First-principles data

| compound | space group | system | theory | remark | result |
|---|---|---|---|---|---|
| CoCuAl6 | P-6m2 | at 2.5 GPa | PBEsol | doubtful | density of states within about 0.2 eV of the Fermi energy 0.378 states/eV per atom |
| CoZnO2 | P3m1 | biaxially strained by -3% in the (0001) plane | LDA | not the ground state; doubtful: the average over energy may be far from the value at the Fermi level itself, and can even change the other way | density of states within about 0.2 eV of the Fermi energy 0.690 states/eV per atom |
| TaCrP8 | C2 | +2% biaxial strain in the (001) plane, other dimensions held | RPBE | - | density of states within about 0.2 eV of the Fermi energy 0.268 states/eV per atom |
| PdCu2In3 | R3m | at 4 GPa | PBEsol | - | density of states within about 0.2 eV of the Fermi energy 0.368 states/eV per atom |
| Fe5Ni3 | Im-3m | - | LDA | - | density of states within about 0.2 eV of the Fermi energy 1.584 states/eV per atom; electron spin polarization in an energy window around EF -76.62 %; highest spin magnetic moment among all atomic sites 2.633 Bohr magnetons |
| TiSTe | P-6m2 | - | optB86b-vdW | - | density of states within about 0.2 eV of the Fermi energy 0.740 states/eV per atom; electron spin polarization in an energy window around EF 25.74 %; highest spin magnetic moment among all atomic sites 0.171 Bohr magnetons |
| ZrTaSi2 | Pmc2_1 | - | PBEsol | - | density of states within about 0.2 eV of the Fermi energy 0.438 states/eV per atom |
| NbZrCN | R3m | at 10 GPa | PBE | - | density of states within about 0.2 eV of the Fermi energy 0.324 states/eV per atom; average Fermi velocity 6.762 10⁵ m/s |
| NbTa3Si4 | Pmm2 | lattice parameters set to ZrTa3Si4 values | PBE | - | density of states within about 0.2 eV of the Fermi energy 0.407 states/eV per atom |
| C40 VSi2 | P6_222 | - | vdW-DF-cx | - | density of states within about 0.2 eV of the Fermi energy 0.580 states/eV per atom; ΔE (vs. P6422 phase) 0.00 meV/atom |
| TiMo | Pm-3m | - | rSCAN | - | density of states within about 0.2 eV of the Fermi energy 1.731 states/eV per atom; average Fermi velocity 4.256 10⁵ m/s |
| Sr2MgReO6 | Fm-3m | at 5 GPa | PBE | - | density of states within about 0.2 eV of the Fermi energy 0.366 states/eV per atom; electron spin polarization in an energy window around EF 68.79 % |
| RuFeAl2 | P4/mmm | - | r2SCAN | - | density of states within about 0.2 eV of the Fermi energy 0.760 states/eV per atom; average Fermi velocity 3.620 10⁵ m/s; electron spin polarization in an energy window around EF -56.93 % |
| MgPbBi2 | P4/mmm | biaxially strained by -1.2% in the (001) plane | PBEsol | - | density of states within about 0.2 eV of the Fermi energy 0.509 states/eV per atom; average Fermi velocity 9.542 10⁵ m/s; average of the two in-plane principal stresses (tension taken as positive) -0.752 GPa |
| LaTiAl2O6 | Imm2 | on the lattice of LaYAl2O6 | PBEsol | - | density of states within about 0.2 eV of the Fermi energy 0.201 states/eV per atom; electron spin polarization in an energy window around EF 99.98 %; highest spin magnetic moment among all atomic sites 0.874 Bohr magnetons |
| PtNi3Ga4 | R3 | biaxially strained by +1.5% in the (0001) plane | PBEsol | - | density of states within about 0.2 eV of the Fermi energy 0.337 states/eV per atom |